At the DFT (r2SCAN) level, C at the Σ5 (001) twist grain boundary in bcc W (one solute atom per 1.00 nm²) (remark: not checked against measurements) shows a free-surface segregation energy, ΔE_seg^FS, relative to interstitial solute in bulk W, for the lowest-energy site on either fracture surface (negative = segregation favored) of -3.87 eV.